DFT results

PBEsol gives AlTiC2 [P4/mmm] a density of 4.178 g/cm³, a mean distance to the nearest neighbour of 2.137 Å, a lattice constant a of 3.023 Å, a lattice constant c of 4.301 Å and a mean distance from the Al site to its 6 nearest neighbours of 2.142 Å.
PBEsol gives Ga4PN3 [P-43m] (biaxially strained by +1% in the (111) plane) an energy relative to the unstrained cell of 2.479 meV/atom and a mean in-plane stress, positive in tension of 3.102 GPa.
PBEsol gives Pt2IrPd3Ge3 [Pm] (biaxially strained by -3% in the (010) plane) a computed band gap of 0.00 eV.
PBEsol gives SnWSi [Cmcm] (remark: doubtful) a density of states within about 0.2 eV of the Fermi level of 0.143 states/eV per atom.
r2SCAN gives Fe2PtNi2 [R-3m] a net moment of 1.50 μB per atom.
EAM (force field) predicts that CuTi [P-6m2] (remark: doubtful: it relaxed to a cell whose proportions differ from the given one's by over 8%; without LO-TO splitting) has a top optical phonon of 282 cm⁻¹.
PET-MAD-S 1.6 (machine-learned potential) gives GaIn2BaNaP4 [P-42m] ([001] axis strained uniaxially by -1.5%) a volume of 27.6 Å³ per atom.
LDA predicts that FeMn2Te3 [R32] (biaxially strained by -1.5% in the (0001) plane) has a net moment of 1.54 μB per atom.
PBEsol gives Al3GaP2As2 [Pm] ([001] axis strained uniaxially by +1.6%) (remark: doubtful) a static permittivity of 11.9.
rVV10 gives Ge2Ga2Te5 [P-3m1] (remark: doubtful) a density of states within about 0.2 eV of the Fermi level of 0.439 states/eV per atom.
PBE gives YCa [Pm-3m] ([110] axis strained uniaxially by -3%) a volume of 35.5 Å³ per atom.
PBE gives Mn16Hf6Ge7 [Fm-3m] a largest spin moment on one atom of 2.400 μB.
WC gives NbZr2N3 [I4/mmm] a computed band gap of 0.00 eV.
PBEsol gives HfCs2S3 [P21/m] ([001] axis strained uniaxially by -2.25%) (remark: doubtful) a hole mass (harmonic mean over directions) of 0.809 m_e.
PBEsol gives Si3C [P-3m1] (on the lattice of Ge3C) a density of states within about 0.2 eV of the Fermi level of 0.263 states/eV per atom.
r2SCAN gives B11 TiAg [P4/nmm] (remark: without LO-TO splitting) a top optical phonon of 301 cm⁻¹.
vdW-DF2 gives Nb2WC3 [P-3m1] (biaxially strained by +1% in the (0001) plane) a computed band gap of 0.00 eV.
PBEsol predicts that H4NF [P63mc] has a mean electron mass of 0.63 electron masses.
r2SCAN gives Ga2BC2 [I4/mmm] a density of states within about 0.2 eV of the Fermi level of 0.145 states/eV per atom.
PBE predicts that ordered Sc0.5Al0.5N [P3m1] has a lattice constant a of 3.322 Å, a lattice constant c of 10.52 Å, a density of 3.301 g/cm³ and a mean distance to the nearest neighbour of 1.965 Å.
rev-vdW-DF2 gives WZrC2 [P-6m2] (biaxially strained by +1.2% in the (0001) plane) a volume of 12.0 Å³ per atom.
LDA gives an isolated sheet of SnPbO2 (isotropic in-plane strain of +0.8%) a hole mass (harmonic mean over directions) of 3.734 m_e.
optB88-vdW gives CdCu [Pm-3m] (biaxially strained by +1.5% in the (001) plane) a density of states within about 0.2 eV of the Fermi level of 0.265 states/eV per atom, a mean Fermi velocity of 14.21 10⁵ m/s and a mean in-plane stress, positive in tension of 0.398 GPa.
PBEsol predicts that α-CoNaO2 has an elastic constant C33 of 228.4 GPa, an elastic constant C44 of 76.74 GPa, a Poisson's ratio (Hill average) of 0.246, a longitudinal speed of sound in a polycrystal of 7.368 km/s, a transverse speed of sound in a polycrystal of 4.275 km/s and an elastic Debye temperature of 672.3 K.
GFN1-xTB (tight binding) gives Ga5Al2PAs6 [R3m] a lowest optical phonon at the zone centre (negative if imaginary) of 28.99 cm⁻¹.
PET-OMat-S (machine-learned potential) predicts that Be3Hg2S2Se3 [R3m] has a shear modulus (Hill average) of 29.45 GPa, a Young's modulus (Hill average) of 75.69 GPa, a Poisson's ratio (Hill average) of 0.285, a longitudinal speed of sound in a polycrystal of 4.105 km/s, a transverse speed of sound in a polycrystal of 2.250 km/s and an elastic Debye temperature of 271.5 K.
LDA gives Fe3Pt2Ni3 [P4mm] (remark: doubtful) a net moment of 1.33 μB per atom.
r2SCAN predicts that NbTi9 [P-6m2] has a volume of 17.4 Å³ per atom.
PBE predicts that GeNi3Si4 [R3] has a volume of 13.1 Å³ per atom.
PBEsol predicts that BiGaO3 [R3c] (-2.25% biaxial strain in the (0001) plane, other dimensions held) has a mean distance to the nearest neighbour of 1.998 Å, a shortest distance from Bi to its first shell of neighbours of 2.328 Å and a longest distance from Bi to its first shell of neighbours of 2.412 Å.
r2SCAN+rVV10 gives Hf3Ti2Zr2Si5 [C2] (3 GPa) a density of states within about 0.4 eV of the Fermi level of 0.612 states/eV per atom.
PBEsol gives Mn3SnN [R-3m] a net moment of 0.00 μB per atom. When Mn3SnN (perovskite, Pm-3m) is measured, the saturation moment per atom is 0.396 μB (ferromagnetic, per Mn atom).